{"compound": "SrCaWO5", "space_group": "P1", "method": "HSE06 hybrid DFT", "remark": "doubtful: it includes the strain energy of another functional's geometry", "energy of mixing from Ca2WO5 and Sr2WO5 in the C2 structure [meV/atom]": 9.957}